r²SCAN predicts that a Si vacancy near the interface of nitrided SiO2 on the polar faces of 4H-SiC (1.3 Å into the 4H-SiC from interface 2, the C face, (000-1), of 4H-SiC against nitrided SiO2, at a site bonded to 2 C + 2 N) (remark: one site in one model; a metastable level in HSE06; the defect moves or rebonds away from this site; includes a wider rearrangement of the stack; not converged with the cell's size; the same calculation in HSE06 missed its lab check) has a transition level above valence band of 4H-SiC (+2/+1) of 1.23 eV and a transition level above valence band of 4H-SiC (+1/0) of 0.96 eV.